Formula	Case	Functional	Remark	Effective electron correlation energy, U_eff, of the defect in charge state +1 [eV]
C substituting for Si close to the interface between SiO2 and 4H-SiC(1-100)	0.3 Å deep in the a-SiO2 layer measured from interface 1, bonded to 1 C and 3 O	HISS	one site in one model; the same calculation in HSE06 missed its lab check	0.17